{"compound": "ScGeSi", "space_group": "Cmcm", "system": "spin-orbit: if heavy", "method": "r2SCAN", "r2SCAN resistivity of a square wire of width 8 nm at 300 K, including any spin-orbit correction [μΩ·cm]": 26.8}
{"compound": "Mg2NiCuGeP", "space_group": "Pmm2", "system": "spin-orbit: if heavy", "method": "r2SCAN", "r2SCAN resistivity of a square wire of width 8 nm at 300 K, including any spin-orbit correction [μΩ·cm]": 28.6}
{"compound": "tetragonal MgNa3P", "space_group": "P4/nmm, #129", "system": "spin-orbit: if heavy", "method": "r2SCAN", "r2SCAN resistivity of a square wire of width 8 nm at 300 K, including any spin-orbit correction [μΩ·cm]": 29.7}
{"compound": "rhombohedral TiMgSc2B4N2", "space_group": "R3m, #160", "system": "spin-orbit: if heavy", "method": "r2SCAN", "r2SCAN resistivity of a square wire of width 8 nm at 300 K, including any spin-orbit correction [μΩ·cm]": 39.5}